Calculated properties

## an SnS-type monolayer of Pb2SeTe (Pb and Se above, Pb and Te below), relaxed from a polar start
HSE06 on r2SCAN+rVV10 geometries results
remark: not checked against measurements
valence-band maximum (VBM) referenced to the upper vacuum level, located 0.89 of the way along Γ→X: -4.566 eV
conduction band minimum relative to the vacuum above (at 0.89 of the way from Γ to X): -3.042 eV

## monolayer ZrS2 on a polar monolayer of CuInP2Se6, √3×√3 on 1×1 cells, rotated by 30°, the polar layer strained to fit, the polar layer's dipole away from ZrS2, which lies on its side without the Cu
rev-vdW-DF2 with spin-orbit coupling results
remark: not checked against measurements
E$_{VBM}$ − E$_{vac}$,above at Γ in the folded supercell BZ: -5.838 eV
layer 1 character of the valence-band maximum (bottom layer = 1): 100 %
layer 2 character of the valence-band maximum (bottom layer = 1): 0.00 %
conduction band edge at M in the supercell's folded zone, relative to the vacuum above: -5.506 eV
contribution of layer 1 from the bottom to the conduction band minimum: 4 %
contribution of layer 2 from the bottom to the conduction band minimum: 96 %

## AbbA BccB stacking of GaSe-type Ga$_2$SeTe (Se-Ga-Ga-Te from the bottom) on GaSe-type Ga$_2$SeTe (Te-Ga-Ga-Se from the bottom), sites lettered from the bottom, anions in capitals
LDA results
remark: not checked against measurements
VBM energy with the top-side vacuum level set to zero: -5.118 eV
conduction band minimum relative to the top vacuum level: -4.078 eV

## monolayer GaInS$_2$Se in the α-In$_2$Se$_3$ structure (bottom to top: S-Ga-Se-In-S), relaxed from a polar start, fourfold metal below and sixfold above
PBEsol with spin-orbit coupling results
remark: not checked against measurements
zone-center VBM energy with the top-side vacuum level set to zero: -6.285 eV
Γ-valley conduction band edge E$_c$ relative to the vacuum level on the upper side: -5.981 eV

## bilayer of WSiGeN4 (N-Si-N-W-N-Ge-N from the bottom) on MoSi2N4 in AbBcBbA BaAcAaB stacking, sites lettered from the bottom, anions in capitals, strained to a common lattice
HSE06 on r2SCAN+rVV10 geometries results
remark: not checked against measurements
zone-center VBM energy with the top-side vacuum level set to zero: -5.993 eV
layer 1 character of the valence-band maximum (bottom layer = 1): 2 %
layer 2 character of the valence-band maximum (bottom layer = 1): 98 %
E$_C$(K) − E$_{vac}$,top: -4.184 eV
contribution of layer 1 from the bottom to the conduction band minimum: 100 %
contribution of layer 2 from the bottom to the conduction band minimum: 0.00 %

## bilayer of GaSe-type Ga2SeTe (Te-Ga-Ga-Se from the bottom) on ZrSe2 in AbC BccB stacking, sites lettered from the bottom, anions in capitals, strained to a common lattice
LDA results
remark: not checked against measurements; rough, as the gap is nearly or fully closed
VBM energy with the top-side vacuum level set to zero: -5.177 eV
conduction band minimum relative to the top vacuum level: -5.303 eV

## bilayer of H-MoSeTe (Te-Mo-Se from the bottom) on H-MoSeTe (Se-Mo-Te from the bottom) in AbA CbC stacking, sites lettered from the bottom, anions in capitals
LDA results
remark: not checked against measurements
VBM energy with the top-side vacuum level set to zero: -5.764 eV
conduction band minimum relative to the top vacuum level: -4.532 eV

## bilayer of GaSe-type GaInTe2 (Te-Ga-In-Te from the bottom) in AbbA BaaB stacking, sites lettered from the bottom, anions in capitals
rev-vdW-DF2 results
remark: not checked against measurements
VBM energy with the top-side vacuum level set to zero: -5.277 eV
conduction band minimum relative to the top vacuum level: -4.499 eV

## parallel-stacked bilayer GeI$_2$ (AbC AbC), sites lettered from the bottom, anions in capitals
HSE06 on r2SCAN+rVV10 geometries results
remark: not checked against measurements
E$_{VBM}$ − E$_{vac}$ (top-side vacuum, k at 0.24 of Γ→K): -6.242 eV
layer 1 character of the valence-band maximum (bottom layer = 1): 50 %
layer 2 character of the valence-band maximum (bottom layer = 1): 50 %
Γ-valley conduction band edge E$_c$ relative to the vacuum level on the upper side: -3.544 eV
contribution of layer 1 from the bottom to the conduction band minimum: 50 %
contribution of layer 2 from the bottom to the conduction band minimum: 50 %

## AbC AbC parallel bilayer, CdI$_2$-type ZnBr$_2$ on ZrS$_2$, sites lettered from the bottom, anions in capitals, strained to a common lattice
LDA results
remark: not checked against measurements
VBM energy with the top-side vacuum level set to zero: -6.415 eV
conduction band minimum relative to the top vacuum level: -5.415 eV

## bilayer CaCl$_2$ in the CdI$_2$ structure, parallel, AbC BcA stacked, sites lettered from the bottom, anions in capitals
r2SCAN+rVV10 results
remark: not checked against measurements
E$_{VBM}$ − E$_{vac}$ (top-side vacuum, k at 0.19 of Γ→K): -8.416 eV
layer 1 character of the valence-band maximum (bottom layer = 1): 50 %
layer 2 character of the valence-band maximum (bottom layer = 1): 50 %
M-valley conduction band edge E$_c$ relative to the vacuum level on the upper side: -2.339 eV
contribution of layer 1 from the bottom to the conduction band minimum: 50 %
contribution of layer 2 from the bottom to the conduction band minimum: 50 %

## parallel heterobilayer of MgCl$_2$ on PtS$_2$ with AbC AbC stacking, sites lettered from the bottom, anions in capitals, strained to a common lattice
rev-vdW-DF2 with spin-orbit coupling results
remark: not checked against measurements
E$_{VBM}$ − E$_{vac}$ (top-side vacuum, k at 0.33 of Γ→K): -6.235 eV
layer 1 character of the valence-band maximum (bottom layer = 1): 96 %
layer 2 character of the valence-band maximum (bottom layer = 1): 4 %
CBM with respect to the top-surface vacuum level (at 0.46 of the distance from Γ to M): -4.590 eV
contribution of layer 1 from the bottom to the conduction band minimum: 99 %
contribution of layer 2 from the bottom to the conduction band minimum: 1 %

## Janus monolayer of NbOClBr (NbOI$_2$-type) with Cl facing up and Br facing down, relaxed from a polar start
PBEsol with spin-orbit coupling results
remark: not checked against measurements
valence band maximum relative to the vacuum above (at 0.50 of the way from X to S): -6.005 eV
E$_C$(Y) − E$_{vac}$,top: -5.228 eV

## AbC/BcA-stacked SnSSe over ZrS$_2$ (Se, Sn and S planes from the bottom up), sites lettered from the bottom, anions in capitals, strained to a common lattice
HSE06 on r2SCAN+rVV10 geometries results
remark: not checked against measurements
zone-center VBM energy with the top-side vacuum level set to zero: -6.816 eV
layer 1 character of the valence-band maximum (bottom layer = 1): 0.00 %
layer 2 character of the valence-band maximum (bottom layer = 1): 100 %
M-valley conduction band edge E$_c$ relative to the vacuum level on the upper side: -5.458 eV
contribution of layer 1 from the bottom to the conduction band minimum: 84 %
contribution of layer 2 from the bottom to the conduction band minimum: 16 %

## bilayer In$_2$Te$_3$ in the α-In$_2$Se$_3$ structure with oppositely polarized layers (octahedral sides inward, AbBcA BaCcB stacking), sites lettered from the bottom, anions in capitals
rev-vdW-DF2 with spin-orbit coupling results
remark: not checked against measurements; a layer's own planes slip at some shifts, so it may keep its form only by symmetry
zone-center VBM energy with the top-side vacuum level set to zero: -4.569 eV
layer 1 character of the valence-band maximum (bottom layer = 1): 69 %
layer 2 character of the valence-band maximum (bottom layer = 1): 31 %
Γ-valley conduction band edge E$_c$ relative to the vacuum level on the upper side: -4.337 eV
contribution of layer 1 from the bottom to the conduction band minimum: 48 %
contribution of layer 2 from the bottom to the conduction band minimum: 52 %

## bilayer ZnBr$_2$ in the CdI$_2$ structure, parallel, AbC BcA stacked, sites lettered from the bottom, anions in capitals
rev-vdW-DF2 results
remark: not checked against measurements
VBM energy with the top-side vacuum level set to zero: -7.123 eV
conduction band minimum relative to the top vacuum level: -3.953 eV

## antiparallel bilayer of GaSe-type AlS on HfS$_2$ in AbC BaaB stacking, sites lettered from the bottom, anions in capitals, strained to a common lattice
rev-vdW-DF2 with spin-orbit coupling results
remark: not checked against measurements
E$_{VBM}$ − E$_{vac}$ (top-side vacuum, k at 0.30 of Γ→K): -6.303 eV
layer 1 character of the valence-band maximum (bottom layer = 1): 14 %
layer 2 character of the valence-band maximum (bottom layer = 1): 86 %
M-valley conduction band edge E$_c$ relative to the vacuum level on the upper side: -5.380 eV
contribution of layer 1 from the bottom to the conduction band minimum: 100 %
contribution of layer 2 from the bottom to the conduction band minimum: 0.00 %

## single-layer PtS$_2$ stacked on polar single-layer Ga$_2$Te$_3$ with the α-In$_2$Se$_3$ structure, 2×2 on √3×√3 cells, rotated by 30°, the polar layer strained to fit, the polar layer's dipole away from PtS2, which lies on its sixfold side
rev-vdW-DF2 with spin-orbit coupling results
remark: not checked against measurements; rough, as the gap is nearly or fully closed
E$_{VBM}$ − E$_{vac}$,above at Γ in the folded supercell BZ: -5.357 eV
layer 1 character of the valence-band maximum (bottom layer = 1): 100 %
layer 2 character of the valence-band maximum (bottom layer = 1): 0.00 %
conduction band minimum relative to the vacuum above (at 0.13 of the way from M to K in the supercell's folded zone): -5.346 eV
contribution of layer 1 from the bottom to the conduction band minimum: 91 %
contribution of layer 2 from the bottom to the conduction band minimum: 9 %

## bilayer of GaSe-type GaInS2 (S-Ga-In-S from the bottom) on HfSe2 in AbC AbbA stacking, sites lettered from the bottom, anions in capitals, strained to a common lattice
optB86b-vdW results
remark: not checked against measurements
VBM energy with the top-side vacuum level set to zero: -5.973 eV
conduction band minimum relative to the top vacuum level: -5.504 eV

## MoSe$_2$ multilayer of 5 layers in the AbA BcB CaC BcB AbA stacking order, sites lettered from the bottom, anions in capitals
HSE06 on r2SCAN+rVV10 geometries results
remark: not checked against measurements
zone-center VBM energy with the top-side vacuum level set to zero: -5.358 eV
layer 1 character of the valence-band maximum (bottom layer = 1): 4 %
layer 2 character of the valence-band maximum (bottom layer = 1): 24 %
layer 3 character of the valence-band maximum (bottom layer = 1): 44 %
layer 4 character of the valence-band maximum (bottom layer = 1): 24 %
layer 5 character of the valence-band maximum (bottom layer = 1): 4 %

## bilayer of MoSiGeN4 (N-Ge-N-Mo-N-Si-N from the bottom) on MoSiGeN4 (N-Si-N-Mo-N-Ge-N from the bottom) in AbBcBbA BcCaCcB stacking, sites lettered from the bottom, anions in capitals
HSE06 on r2SCAN+rVV10 geometries results
remark: not checked against measurements
zone-center VBM energy with the top-side vacuum level set to zero: -5.493 eV
layer 1 character of the valence-band maximum (bottom layer = 1): 71 %
layer 2 character of the valence-band maximum (bottom layer = 1): 29 %
E$_C$(K) − E$_{vac}$,top: -3.764 eV
contribution of layer 1 from the bottom to the conduction band minimum: 0.00 %
contribution of layer 2 from the bottom to the conduction band minimum: 100 %

## monolayer GaInSeTe$_2$ in the α-In$_2$Se$_3$ structure (bottom to top: Te-Ga-Se-In-Te), relaxed from a polar start, fourfold metal below and sixfold above
PBEsol with spin-orbit coupling results
remark: not checked against measurements
zone-center VBM energy with the top-side vacuum level set to zero: -5.025 eV
Γ-valley conduction band edge E$_c$ relative to the vacuum level on the upper side: -4.870 eV

## an α-In2Se3-type monolayer of AlGaSe2Te (Se-Al-Te-Ga-Se from the bottom), the polar form is the one with its fourfold metal below, in the reversed form with its fourfold metal above, on the polar form's lattice
LDA results
remark: not checked against measurements; the polar form is unstable
VBM energy with the top-side vacuum level set to zero: -4.229 eV
conduction band minimum relative to the top vacuum level: -4.197 eV

## anti-aligned MgCl$_2$-on-HfS$_2$ bilayer in the AbC AcB registry, sites lettered from the bottom, anions in capitals, strained to a common lattice
rev-vdW-DF2 results
remark: not checked against measurements
VBM energy with the top-side vacuum level set to zero: -6.440 eV
conduction band minimum relative to the top vacuum level: -5.242 eV